{"formula": "TiIrO4", "sg": "Cmmm, orthorhombic", "xc": "r2SCAN", "interband ε2 (3 eV)": 6.1, "interband ε2 (5 eV)": 6.1}
{"formula": "La2Rh5Zn2In", "sg": "P4/mbm, tetragonal", "xc": "r2SCAN", "mean Bader charge (La) [e]": 1.47, "mean Bader charge (Rh) [e]": -0.73, "mean Bader charge (Zn) [e]": 0.13, "mean Bader charge (In) [e]": 0.44}
{"formula": "YCuP2", "sg": "Fmm2, orthorhombic", "xc": "r2SCAN", "colour CIELAB (L*)": 71, "colour CIELAB (a*)": -1, "colour CIELAB (b*)": -3, "colour CIELAB (C*)": 3}
{"formula": "PuMn2Si2", "sg": "I4/mmm, tetragonal", "xc": "r2SCAN", "unscreened plasma energy of free electrons [eV]": 1.52, "lowest plasmon [eV]": 16.25, "sunlight absorbed by an opaque piece [%]": 48, "daylight through a 10 nm film [%]": 23, "mean interband ε2 from 800 to 2500 nm": 29}
{"formula": "Sc6CSe3", "sg": "P2_1/c, monoclinic", "xc": "r2SCAN", "electrons per atom (filled shells, Sc 3d)": 1.9, "band centre from the Fermi level (filled shells, Sc 3d) [eV]": -2.13, "electrons per atom (filled shells, C 2p)": 3.5, "band centre from the Fermi level (filled shells, C 2p) [eV]": -2.77, "electrons per atom (filled shells, Se 4p)": 4.7, "band centre from the Fermi level (filled shells, Se 4p) [eV]": -5.07}
{"formula": "KBeSbSe3", "sg": "P2_1/m, monoclinic", "xc": "r²SCAN+rVV10", "energy above hull [meV/atom]": 60, "cohesive energy [eV/atom]": 3.41, "density [g/cm³]": 4.04, "formation energy with spin-orbit coupling [eV/atom]": -0.791}
{"formula": "La2Y3Ir2", "sg": "C2/m, monoclinic", "xc": "r2SCAN", "theoretical band gap with spin-orbit coupling [eV]": 0.00}
{"formula": "Ce3Co11B4", "sg": "P6/mmm, hexagonal", "xc": "r²SCAN + SOC", "magnetic anisotropy constant [MJ/m³]": -0.58, "magnetic anisotropy energy [meV per magnetic atom]": -0.070, "spin magnetisation [T]": 0.39, "measured": "saturation moment per atom = 0.271 μB (20 K, neutron diffraction)"}